{"formula": "TlAs(110) surface", "sg": "No. 216", "case": "9.0 Å thick film", "xc": "PBEsol", "EA [eV]": 4.34}
{"formula": "ordered CdS0.2Se0.4Te0.4(11-20) surface", "sg": "No. 160", "case": "8.9 Å thick film", "xc": "PW91", "EA [eV]": 4.16}
{"formula": "GaAlNP(11-20) surface", "sg": "No. 156", "case": "5.3 Å thick film", "xc": "PBE", "EA [eV]": 4.45}
{"formula": "tetragonal silicon disulfide(110) surface", "case": "10.0 Å thick film", "xc": "HSE06@PBE", "EA [eV]": 3.94}
{"formula": "TiSSe", "sg": "R3m", "case": "sheet, 2 layers", "xc": "PBE+D3(BJ)", "remark": "doubtful: the smearing may have much effect on the result", "EA [eV]": 5.94}
{"formula": "Zn4PbGe3O8", "case": "2D slab", "xc": "PBE", "remark": "doubtful", "EA [eV]": 2.82}
{"formula": "ordered Hf0.5Ti0.5O2(010) surface", "sg": "No. 11", "case": "3.6 Å thick film", "xc": "HSEsol", "EA [eV]": 3.60}
{"formula": "BiSbSe2Te", "sg": "No. 160", "case": "2D slab, 2-layer", "xc": "PBE+D3(BJ)", "remark": "doubtful", "EA [eV]": 4.26}